Computed values

[r2SCAN meta-GGA] bcc Mo Σ5 (210)[001] symmetrical tilt grain boundary with Sb impurity, 0.89 nm² per solute atom (remark: only its sign was checked against measurements): Rice-Wang embrittlement energy per solute atom, signed negative for embrittlers and positive for cohesion enhancers, solute at its lowest-energy site on either fracture surface = -2.87 eV, change in work of separation per unit area (solute at its most stable site on either fracture surface) = -0.52 J/m2
[r2SCAN meta-GGA] Ru replacing Sc at the coincidence heterointerface of Al3Sc(111) and the N-terminated (0001) face of WC-prototype TaN, 0.87 nm² of interface per solute atom, surface cell ratio 1:4, relative rotation 0°, residual TaN strain -1.6% / -1.6% (remark: this method missed its lab check; an idealized interface, with no sites tried inside the TaN; the conductor would break within itself first; the fracture surfaces are metastable): solute-induced change in the work of separation per solute atom in the Rice-Wang model, solute on the Al3Sc side after fracture (negative = embrittling) = -0.79 eV, solute-induced change in the work of separation per unit area, with the solute left on the Al3Sc fracture surface = -0.15 J/m2